First-principles data

Formula	Symmetry	Case	Theory	Remark	Result	experiment
Ga	Cmce	Al substituting for Ga, 1 in 32	DFT-PBEsol	-	average DOS within approximately ±0.4 eV of the Fermi level 0.221 states/eV per atom	-
CoCu	P-6m2	-	MEAM (force field)	-	elastic tensor component C44 52.05 GPa	-
GaAlPAs (11-20) surface	P3m1	9.8 Å thick	HSE06@PBE	-	computed minimum direct band gap 2.153 eV	-
Cd2I3Cl	R-3m	isolated sheet, 1-layer	r2SCAN+D3(BJ)	-	E_vac − E_VBM 6.63 eV	-
NaY2ScS4 (010) surface	C2/m	7.7 Å thick	DFT-r2SCAN	doubtful: it includes the strain energy of another functional's geometry	surface formation energy 1.06 J/m^2	-
HfTi2N3	I4/mmm	Nb incorporated on the Hf sublattice, 1 of 5 replaced	revPBE	-	average DOS within approximately ±0.4 eV of the Fermi level 0.396 states/eV per atom	-
SiSn	P3m1	neutral Si vacancy (site 2 of 3), 24-atom cell	DFT-PBE	-	total spin moment ms of the cell 0.007 μB; largest single-site spin moment (m_max) 0.001 μB	-
IrO2	P4_2/mnm	P incorporated on the O sublattice, 1 of 16 replaced	DFT (LDA)	-	average DOS within approximately ±0.4 eV of the Fermi level 0.472 states/eV per atom	-
SrPd2As2	I4/mmm	-	DFT-r2SCAN	-	average DOS within approximately ±0.4 eV of the Fermi level 0.416 states/eV per atom	-
BiSbSeTe2	R3m	-	PET-MAD-S 1.6 (machine-learned potential)	doubtful: it includes the strain energy of another functional's geometry	heat of formation -0.27 eV/atom	-
Ge5Si (11-20) surface	P3m1	H-passivated thin film, t = 6.1 Å	PET-OMat-S (machine-learned potential)	-	surface energy referenced to the bulk and molecular H2 0.208 J/m^2	-
Nb4C3Si MAX phase	-	Sb incorporated on the Si sublattice, 16.7% Sb doping	DFT-PBEsol	-	average DOS within approximately ±0.4 eV of the Fermi level 0.428 states/eV per atom	-
Ba4Ge2Se4Te3S	Pm	-	DFT-r2SCAN	-	me* 0.49 m_0	-
Sn4P4IBr3	P1	-	DFT-PBEsol	-	computed energy band gap 0.35 eV	-
SnHfO3	R-3	sheet, 1 layer	DFT (LDA)	doubtful: it includes the strain energy of another functional's geometry	heat of formation -2.82 eV/atom	-
MnZnAl4Te8	P1	neutral interstitial Li atom, supercell size: 28 atoms, reference: pure elements	DFT-PBEsol	-	ΔEf -0.70 eV	-
Cu	Fm-3m	neutral interstitial O atom, supercell size: 27 atoms, reference: pure elements	DFT-PBE	-	ΔEf 0.28 eV	-
InGaP2	R-3m	(11-20) surface, 3.7 Å film	DFT-r2SCAN	-	computed energy band gap 0.00 eV	InGaP2 (phase not stated): band gap = 1.83 eV (p-type layer in tandem cell)
2H-SiC	-	As incorporated on the C sublattice, 1 of 24 replaced	PBEsol+D3(BJ)	doubtful	total spin moment ms of the cell 0.319 μB; largest single-site spin moment (m_max) 0.005 μB	-
MoGeSi	I4mm	(110) surface, 6.9 Å film	PET-OMAD-S (machine-learned potential)	-	surface formation energy 1.91 J/m^2	-
NiAg3	-	(111) thin film, ca. 9 Å thick, outermost silver exchanged for copper	DFT (LDA)	doubtful	average DOS within approximately ±0.2 eV of the Fermi level 0.555 states/eV per atom	-
B20 RuSi	-	neutral vacant Si site, 32-atom supercell, Si-rich conditions	DFT-PBEsol	-	ΔEf 3.25 eV	-
FeCo4	C2/m	-	DFT-PBEsol	-	shortest interatomic distance 2.439 Å	-
PdSb2 (001) surface	C2/c	9.0 Å thick	DFT (LDA)	-	work function φ 4.73 eV	-